First-principles data

compound & space group & functional & remark & structural energy difference relative to the Cmc21 form [meV per atom] \\
\hline
SnO & Pmn21 & DFT-PBE & doubtful: it includes the strain energy of another functional's geometry & -51.79 \\